Calculated properties

| Formula | Symmetry | Theory | Average volume per atom [Å³/atom] |
|---|---|---|---|
| RbZnBr<sub>3</sub> | #221 | r²SCAN+rVV10 | 28.3 |